1. Na2Pa2ZrSe6 [C2/m]: r2SCAN+rVV10 band centre from the Fermi level (filled shells, Se 4p) -3.65 eV
2. Ti2FeCo [Fm-3m]: r²SCAN mean Bader basin volume (Ti) 9.9 Å³, mean Bader basin volume (Fe) 16.7 Å³, mean Bader basin volume (Co) 16.5 Å³
3. FrRb2Ag3As2 [R-3m]: HSE computed least direct gap 1.81 eV, computed band gap with spin-orbit coupling 1.70 eV, computed least direct gap with spin-orbit coupling 1.70 eV
4. Cs2NaErF6 [Fm-3m]: r2SCAN shifted to the HSE06 gap onset of direct absorption at 10 per μm 10.11 eV, direct absorption at 589 nm 0.00 per μm, efficiency of an ideal solar cell 0.5 μm thick by direct absorption 0.0 %
5. Zr4Ir7Ga6 [Im-3m]: r²SCAN volume 16.1 Å³/atom
6. C18H16O5S [P-1]: r2SCAN + SOC r2SCAN gap with the coupling 2.44 eV
7. Nb3W2Mo3 [Immm]: r²SCAN states at the Fermi level 0.48 per eV per atom
8. GaNbO4 [C2/m]: GW (G₀W₀@r2SCAN) computed band gap 5.73 eV
9. Ti2RuZn [P4/mmm]: r²SCAN nearest neighbours (Ti–Ru) 2.65 Å, nearest neighbours (Ti–Zn) 2.71 Å
10. Ta6FeAs2 [P-62m]: r²SCAN electrons per atom (filled shells, Ta 5d) 4.1, band centre from the Fermi level (filled shells, Ta 5d) -2.91 eV, electrons per atom (filled shells, Fe 3d) 6.9, band centre from the Fermi level (filled shells, Fe 3d) -2.51 eV, electrons per atom (filled shells, As 4s) 1.4, band centre from the Fermi level (filled shells, As 4s) -13.20 eV
11. MgZrIr2 [P4/mmm]: r²SCAN quadrupole coupling size (Zr) 10.5 MHz, highest NQR line (Zr) 3.16 MHz
12. Y2Pd2Ge3 [Cmcm]: r²SCAN interband ε2 (3 eV) 16, interband ε2 (5 eV) 8.4